Simulation summary

PBE+D3(BJ) run on Zn10SSe8Te (space group Cm), -1% biaxial strain in the (001) plane (remark: doubtful) finished: hole mass (harmonic mean over directions) = 0.323 m_e
rev-vdW-DF2 run on Ge2Si (space group No. 74) finished: hole mass (harmonic mean over directions) = 0.081 m_e
PBE run on HfSnTe2Se2 (space group No. 5) (remark: doubtful) finished: hole mass (harmonic mean over directions) = 0.734 m_e
r2SCAN+D3(BJ) run on Se (space group P3121), +1% uniaxial strain along [11-20] (remark: doubtful: it relaxed to a cell whose proportions differ from the given one's by over 8%) finished: hole mass (harmonic mean over directions) = 0.383 m_e, energy relative to the unstrained cell = -0.003 meV/atom, uniaxial stress, positive in tension = 0.100 GPa; vs experimental value: unstrained Se (trigonal, P3121): hole mass = 1.4 m_e (density-of-states)
LDA run on ordered W0.5Mo0.5SeTe (space group No. 156), biaxially strained by +0.75% in the (0001) plane finished: hole mass (harmonic mean over directions) = 0.975 m_e
PBEsol+U run on calcite-type ScBO3 (space group R-3c) finished: hole mass (harmonic mean over directions) = 1.652 m_e
PBEsol run on Cu2MnTiS4 (space group No. 121) (remark: not the ground state; doubtful) finished: hole mass (harmonic mean over directions) = 0.508 m_e
PBE run on ordered Ga0.4Al0.6N (space group No. 119), at 6 GPa (remark: doubtful) finished: hole mass (harmonic mean over directions) = 0.646 m_e
rev-vdW-DF2 run on ScBN2 (space group No. 8) finished: hole mass (harmonic mean over directions) = 0.902 m_e
PBE run on AgAlSSe (space group Cc), +0.75% biaxial strain in the (010) plane finished: hole mass (harmonic mean over directions) = 0.497 m_e, energy relative to the unstrained cell = 0.694 meV/atom, mean in-plane stress, positive in tension = 0.667 GPa
PBEsol run on CdP2 (space group No. 98), shear strain of +1.5% between the [110] and [001] directions finished: hole mass (harmonic mean over directions) = 0.663 m_e, energy relative to the unstrained cell = 0.641 meV/atom, shear stress = 0.631 GPa
PBEsol run on Sc4InAlN6 (space group No. 8), shear strain of +3.6% between the [100] and [010] directions finished: hole mass (harmonic mean over directions) = 0.662 m_e, energy relative to the unstrained cell = 4.983 meV/atom, shear stress = 4.045 GPa
PBEsol run on ScInN2 (space group R-3m) finished: hole mass (harmonic mean over directions) = 0.398 m_e
PBEsol run on ordered Hf0.5Ti0.5S3, 2D slab, biaxial strain ε_∥ = -1% finished: hole mass (harmonic mean over directions) = 0.390 m_e, energy relative to the unstrained cell = 2.299 meV/atom, mean in-plane stress, positive in tension = -1.440 N/m
r2SCAN+rVV10 run on ZnSiO3 (space group No. 44), initial space group Imm2 finished: hole mass (harmonic mean over directions) = 1.046 m_e
r2SCAN run on K2VNbO6 (space group No. 225) (remark: doubtful) finished: hole mass (harmonic mean over directions) = 1.441 m_e
PBEsol run on Pb2SnTiO6 (space group P4/mmm) finished: hole mass (harmonic mean over directions) = 0.466 m_e
PBEsol run on Cd2ZnF6 (space group No. 164) (remark: doubtful) finished: hole mass (harmonic mean over directions) = 3.697 m_e
mBJ run on CdPbO2 (space group No. 11) finished: hole mass (harmonic mean over directions) = 1.200 m_e
PBEsol run on GaAl6P7 (space group Cm), -2% biaxial strain in the (010) plane finished: hole mass (harmonic mean over directions) = 0.350 m_e, energy relative to the unstrained cell = 9.044 meV/atom, mean in-plane stress, positive in tension = -3.555 GPa
LDA run on Ga4Al2P3As3 (space group No. 115) finished: hole mass (harmonic mean over directions) = 0.187 m_e
PBE+D3(BJ) run on InGaSeS (space group P3m1), at 2 GPa finished: hole mass (harmonic mean over directions) = 0.209 m_e
PBE+D3(BJ) run on ordered In0.5Ga0.5S (space group No. 6) finished: hole mass (harmonic mean over directions) = 0.331 m_e, shear modulus (Hill average) = 19.31 GPa, Young's modulus (Hill average) = 48.14 GPa
PBEsol run on InNbO4 (space group No. 65), biaxially strained by -1% in the (001) plane finished: hole mass (harmonic mean over directions) = 1.878 m_e, energy relative to the unstrained cell = 2.719 meV/atom, mean in-plane stress, positive in tension = -3.231 GPa
PBE run on NaOH (space group No. 57) (remark: doubtful) finished: hole mass (harmonic mean over directions) = 1.401 m_e
PBEsol run on Sc2In3AlN6 (space group No. 6), -2% uniaxial deformation along [100] finished: hole mass (harmonic mean over directions) = 0.635 m_e, energy relative to the unstrained cell = 4.471 meV/atom, uniaxial stress, positive in tension = -6.171 GPa
PBE run on ordered Ba0.5Sr0.5TiO3 (space group No. 123), under biaxial strain of +1.5% in the (100) plane, other dimensions fixed (remark: doubtful) finished: hole mass (harmonic mean over directions) = 1.140 m_e
optB88-vdW run on ordered Cd0.5Zn0.5S0.875Se0.125 (space group No. 156) finished: hole mass (harmonic mean over directions) = 0.401 m_e
PBE run on ordered In0.6Ga0.2Sc0.2N (space group No. 160) finished: hole mass (harmonic mean over directions) = 0.481 m_e
LDA run on Cs4SnGeCl12 (space group R-3m) (remark: doubtful) finished: hole mass (harmonic mean over directions) = 2.064 m_e
PBE run on CdZrO3 (space group R3c) finished: hole mass (harmonic mean over directions) = 2.316 m_e
r2SCAN run on Sc2PbHfO6 (space group No. 31) finished: hole mass (harmonic mean over directions) = 1.808 m_e